Simulation summary

According to PBEsol on r²SCAN+rVV10 geometries, a free-standing (112) film of 8 cation layers cut from tetragonal (P42/nmc) HfO2 (indexed on a 3.6 × 3.6 × 5.2 Å cell, at -3% biaxial strain, bare) (remark: not checked against measurements) has a total energy of the uncleaved crystal at matching strain relative to that of undeformed monoclinic bulk (space group P21/c) of 196.3 meV per cation.
According to HSE06 on r²SCAN+rVV10 geometries, an isolated slab with 8 metal-atom layers built from bulk P42/nmc ZrO2 in the (112) orientation (+1.5% biaxially strained bare slab, indexed to a 3.6 × 3.6 × 5.2 Å cell) (remark: not checked against measurements) has a total energy of the uncleaved crystal at matching strain relative to that of undeformed monoclinic bulk (space group P21/c) of 111.1 meV per cation.